[PBEsol on rescaled r2SCAN geometries] cubic Rh in Fm-3m, #225, cleavage along a (111) plane doped with Zr at Rh sites, zirconium sheet concentration 4.0/nm², equivalent to 1 in every 4 primitive planar cells, neutral supercell, split at an interlayer distance of 2.19 Å (remark: not checked against measurements; may be of another magnetic state): change in rigid work of separation per Zr atom relative to the pure crystal = -0.08 eV, rigid-block cohesive strength estimated at the separation of maximum traction in r2SCAN = 35.2 GPa, estimated change in peak cohesive stress (σ_max − σ_max,pure)/σ_max,pure at the r2SCAN peak-traction opening = -7.1 %
[r2SCAN meta-GGA] hexagonal Ru in P63/mmc, #194, cleavage along a (0001) plane doped with Zr at Ru sites, zirconium sheet concentration 3.95/nm², equivalent to 1 in every 4 primitive planar cells, neutral supercell, split at an interlayer distance of 2.13 Å (remark: not checked against measurements): change in rigid work of separation per Zr atom relative to the pure crystal = -0.70 eV, ideal cleavage strength (rigid separation) = 35.4 GPa, relative change in maximum cleavage stress compared with the pristine crystal = -10.6 %